Sc3O in P6_3/mcm, no. 193, neutral O-site vacancy, supercell of 24 atoms, under oxygen-rich conditions by mBEEF (remark: doubtful: it includes the strain energy of another functional's geometry) -> formation enthalpy 6.30 eV